First-principles data

| Compound | Symmetry | System | Method | Remark | Result |
|---|---|---|---|---|---|
| CaB2SnO6 | R-3 | neutral B vacancy, 40-atom cell, from the pure elements | MACE-MPA-0+D3(BJ) (machine-learned potential) | - | formation energy 9.9 eV |
| Ni6In2N | P4/mmm, #123 | neutral indium vacancy (V_{In}), 36-atom simulation cell | r²SCAN | - | mean outward shift of the defect site's first shell of neighbours -0.042 Å; largest shift of a host atom 0.107 Å |
| CoCuAl | P21/m, #11 | (100) face, 15.4 Å slab | PBEsol+SOC | - | magnetic moment 0.5 μB/atom |
| Hf3Rh2PdAl3 | P-62m, #189 | (10-10) face, 6.2 Å slab | r²SCAN | - | calculated band gap 0.0 eV |
| Cu2GeS2Te | Imm2, #44 | (100) face, 5.9 Å slab | HSEsol | - | work function 5.8 eV |
| Sr2Pd4InAs3 | C222, #21 | strontium-site lanthanum (La_{Sr}), site fraction 1/6 | optB88-vdW | doubtful: it includes the strain energy of another functional's geometry | substitution energy -0.4 eV |
| AgSnAsTe3 | P21/m, #11 | - | r²SCAN+rVV10 | - | formation energy -0.1 eV/atom |
| Ba2In3GaO8 | R-3m | - | r²SCAN+D4 | doubtful: it includes the strain energy of another functional's geometry | energy of mixing from BaIn2O4 and BaGa2O4 in the Fd-3m structure 0.917 meV/atom |
| Pb3Sn2S2Se3 | R3m, #160 | (11-20) face, 6.3 Å slab | LDA | doubtful: the cells may differ in a second way, such as a distortion that only some of them made, so their differences needn't come from the stated change | ionization potential 4.7 eV |
| Ag3PS4 | Pmn21, #31 | sulfur-site iodine (I_{S}) (site 2 of 3), site fraction 1/16 | r²SCAN | - | net spin moment of the cell 1 μB; largest spin moment on one atom 0.215 μB |
| YZrB4 | P6/mmm, #191 | (11-20) face, 9.6 Å slab | HSE06 | - | calculated band gap 0.0 eV |
| Ge2BiSbSe5 | Cm, #8 | neutral bismuth-on-antimony antisite (Bi_{Sb}), pure-element reservoirs, 36-atom supercell | LDA | doubtful: it includes the strain energy of another functional's geometry | formation energy -0.2 eV |
| Zn2NBr | Pna21, #33 | (100) face, 12.4 Å slab | PBEsol | - | ionization potential 5.7 eV |
| TcBr3 | Pmmn, #59 | neutral bromine vacancy (V_{Br}) (site 3 of 4), 32-atom simulation cell | r²SCAN+rVV10 | - | mean outward shift of the defect site's first shell of neighbours -0.124 Å; largest shift of a host atom 0.342 Å |
| MgSc2GeO6 | R3, #146 | - | HSE06 | - | calculated widest gap near the Fermi level 6.284 eV; calculated gap between filled and empty levels 6.284 eV |
| Zr2Ga | P63/mmc, #194 | (10-10) face, 4.2 Å slab | r²SCAN-L | - | work function 3.6 eV |